With GGA-PBEsol, we obtain for fcc Cu(111) / ≈10 Å melt-quenched a-W$_{5}$Si$_{3}$ / fcc Cu(111) (lowest total energy among 3 small samples, order bottom to top, close-packed directions parallel, twinned leads) (remark: the same calculation in r2SCAN missed its lab check; a learned potential made the glass) a rigid work of separation (at the weakest rigid cut) of 3.19 J/m², a relaxed work of separation (at the weakest rigid cut) of 2.80 J/m², a rigid work of separation (between the lower Cu and the W5Si3) of 3.19 J/m² and a rigid work of separation (between the W5Si3 and the upper Cu) of 3.65 J/m².

Calculations on the C54 TiSi2(001) / about 5 Å of melt-quenched TaN / C54 TiSi2(001) junction (the lowest in energy of 3 small samples, listed from the bottom up, close-packed rows parallel, with a the shortest axis and c the longest) with RPBE (remark: the same calculation in r2SCAN missed its lab check; a learned potential made the glass; the film is partly ordered; the film has reacted with the leads) yield a rigid work of separation (at the weakest rigid cut) of 3.24 J/m², a rigid work of separation (between the lower TiSi2 and the TaN) of 3.97 J/m² and a rigid work of separation (between the TaN and the upper TiSi2) of 3.21 J/m².

Calculations on the Si-terminated fluorite CoSi2(111) / about 10 Å of melt-quenched TaN / Si-terminated fluorite CoSi2(111) junction (mean of 3 small samples, listed from the bottom up, close-packed rows parallel, the two leads aligned) with r²SCAN (remark: this method missed its lab check; a learned potential made the glass) yield a rigid work of separation (at the weakest rigid cut) of 3.43 J/m² and a relaxed work of separation (at the weakest rigid cut) of 3.08 J/m².

With GGA-PBEsol, we obtain for a melt-quenched MoO$_{3}$ interlayer about 4 Å thick between bcc Mo(110) electrodes (3 small samples computed, value for the lowest in energy, bottom layer written first and top layer last, close-packed atomic rows parallel) (remark: the same calculation in r2SCAN missed its lab check; a learned potential made the glass; the film has reacted with the leads) a rigid work of separation (at the weakest rigid cut) of 3.03 J/m², a relaxed work of separation (at the weakest rigid cut) of 1.70 J/m², a rigid work of separation (between the lower Mo and the MoO3) of 7.00 J/m² and a rigid work of separation (between the MoO3 and the upper Mo) of 7.40 J/m².

Calculations on a melt-quenched Ti$_{2}$ON interlayer about 10 Å thick between bcc Mo(110) electrodes (3-sample average of small cells, stacking order bottom to top, parallel close-packed rows) with r²SCAN (remark: this method missed its lab check; a learned potential made the glass) yield a rigid work of separation (at the weakest rigid cut) of 4.25 J/m² and a relaxed work of separation (at the weakest rigid cut) of 3.22 J/m².

With GGA-PBEsol, we obtain for the fcc Cu(111) / about 10 Å of melt-quenched Ta / fcc Cu(111) junction (the lowest in energy of 3 small samples, listed from the bottom up, close-packed rows parallel, the two leads aligned) (remark: the same calculation in r2SCAN missed its lab check; a learned potential made the glass; the film is partly ordered) a rigid work of separation (at the weakest rigid cut) of 3.07 J/m², a relaxed work of separation (at the weakest rigid cut) of 2.84 J/m², a rigid work of separation (between the lower Cu and the Ta) of 3.88 J/m² and a rigid work of separation (between the Ta and the upper Cu) of 4.03 J/m².

Calculations on the CsCl-type NiAl(110) / about 10 Å of melt-quenched TaN / CsCl-type NiAl(110) junction (mean of 3 small samples, listed from the bottom up, close-packed rows parallel) with r²SCAN (remark: this method missed its lab check; a learned potential made the glass) yield a rigid work of separation (at the weakest rigid cut) of 3.22 J/m² and a relaxed work of separation (at the weakest rigid cut) of 2.04 J/m².

Calculations on the bcc Mo(110) / about 7 Å of melt-quenched Mo2O5 / bcc Mo(110) junction (mean of 3 small samples, listed from the bottom up, close-packed rows parallel) with r²SCAN (remark: this method missed its lab check; a learned potential made the glass; the film has reacted with the leads) yield a rigid work of separation (at the weakest rigid cut) of 2.79 J/m² and a relaxed work of separation (at the weakest rigid cut) of 1.17 J/m².